Computed values

[r2SCAN] ScHfB4 (Immm): N(E_F) with SOC = 0.18 per eV per atom, cohesive energy per atom with spin-orbit coupling (SOC) = 6.80 eV/atom
[r2SCAN] NiPt5 (C2/m): N(E_F) with SOC = 1.15 per eV per atom, cohesive energy per atom with spin-orbit coupling (SOC) = 5.09 eV/atom
[r2SCAN] SrAgAuZn2 (Imm2): N(E_F) with SOC = 0.35 per eV per atom
[r2SCAN] BaIn6Sn (P4/mmm): N(E_F) with SOC = 0.38 per eV per atom
[r2SCAN] Ba2Au3Ga6 (P-62m): N(E_F) with SOC = 0.47 per eV per atom
[r2SCAN] Ta3NbGe2C2 (P3m1): N(E_F) with SOC = 0.29 per eV per atom
[r2SCAN] Pt4Ag7 (Cm): N(E_F) with SOC = 0.43 per eV per atom
[r2SCAN] CaBiO3 (R-3): N(E_F) with SOC = 0.14 per eV per atom
[r2SCAN] NiPt2Au (P4mm): N(E_F) with SOC = 0.77 per eV per atom
[r2SCAN+rVV10] La3SbN (P63/mmc): N(E_F) with SOC = 0.61 per eV per atom
[r2SCAN] Hf2C (P-3m1): N(E_F) with SOC = 0.60 per eV per atom, cohesive energy per atom with spin-orbit coupling (SOC) = 7.28 eV/atom
[r2SCAN] In2Ga7Sn (Cmmm): N(E_F) with SOC = 0.39 per eV per atom